Crystal & Space group & Functional & Remark & Result \\
\hline
Y$_{3}$LuO$_{8}$ & Cm & PBEsol0+SOC & doubtful: it includes the strain energy of another functional's geometry & mixing enthalpy with respect to C2/m YO$_{2}$ and C2/m LuO$_{2}$ 2.007 meV atom⁻¹ \\
Ba$_{6}$SnS$_{8}$ & Fm-3m & r2SCAN meta-GGA & - & static dielectric constant κ 12.0 \\
SrMg$_{5}$P$_{4}$ & P-3m1 & DFT (PBEsol) & without LO-TO splitting & highest phonon wavenumber at q = 0 (without LO–TO splitting) 346 cm^-1 \\
SrInSnH & P3m1 & evGW0@r2SCAN & - & calculated bandgap energy 0.88 eV \\
Zn$_{2}$GeTe$_{4}$ & I-4 & r2SCAN meta-GGA & without LO-TO splitting & highest phonon wavenumber at q = 0 (without LO–TO splitting) 236 cm^-1 \\
CsLiHgSe$_{2}$ & I-4m2 & PET-MAD-S 1.6 (machine-learned potential) & - & frequency of the lowest Γ-point optical mode (negative values denote imaginary frequencies) 41.73 cm^-1 \\
ZrTaNb$_{2}$N$_{4}$ & P4mm & r2SCAN meta-GGA & - & formation energy from the elements -1.30 eV/atom \\
TaW$_{2}$MoP$_{4}$ & C2 & r2SCAN meta-GGA & - & electrical resistivity at 300 K 19.9 μΩ·cm \\